Formula & Space group & Functional & m$_{e}$* [mₑ] \\
\hline
As2 Au3 K3 & #166 & r2SCAN+rVV10 & 0.24 \\
Co1 F4 Tl1 & #15 & r2SCAN+U & 32.00 \\
Al2 Ga1 O6 V1 & #146 & r2SCAN+U & 23.00 \\
Al2GeO5 & Cmcm & DFT (r2SCAN) & 0.47 \\
F8 Ge2 Sn1 & #12 & r2SCAN+rVV10 & 1.10 \\
Cr1 I12 Zr6 & #148 & r2SCAN+rVV10 & 2.20 \\
K2LiInBi2 & Ibam & r2SCAN+rVV10 & 0.61 \\
C$_{19}$H$_{14}$Cl$_{2}$N$_{2}$O & #2 & r2SCAN+rVV10 & 8.50 \\
Cs2 Sn1 Te4 Th1 & #10 & r2SCAN+rVV10 & 0.73 \\
P6 Sn1 Sr7 & #72 & r2SCAN+rVV10 & 0.30 \\
Bi4 Hg1 S6 Se1 & #12 & r2SCAN+rVV10 & 0.22 \\
Hg$_{2}$Cr$_{2}$O$_{8}$·H$_{2}$O & #15 & r2SCAN+rVV10 & 3.40 \\
Ag1 F4 H2 Rb1 & #23 & DFT (r2SCAN) & 0.61 \\
Pu1 Rb1 Se3 Tl1 & #11 & r2SCAN+rVV10 & 9.70 \\
O5 Rb1 Sb1 Sr2 & #71 & DFT (r2SCAN) & 0.45 \\
C$_{20}$H$_{18}$CdN$_{2}$O$_{10}$ & #2 & r2SCAN+rVV10 & 5.00 \\
celsian (barium aluminosilicate) & - & DFT (r2SCAN) & 0.48 \\
Al1 Cl5 Pb1 & #15 & r2SCAN+rVV10 & 0.94 \\
Bi2 Se5 Sr2 & #164 & r2SCAN+rVV10 & 0.29 \\
Nb12 O33 Se1 & #5 & DFT (r2SCAN) & 1.20 \\
Au1 Cs1 H3 N1 & #15 & DFT (r2SCAN) & 0.63 \\
BaCe2ZnS5 & I4/mcm & DFT (r2SCAN) & 1.10 \\
Li1 Np1 Rb1 S3 & #63 & r2SCAN+rVV10 & 10.00 \\
Br6 Np1 Pb1 Tl1 & #9 & r2SCAN+rVV10 & 27.00 \\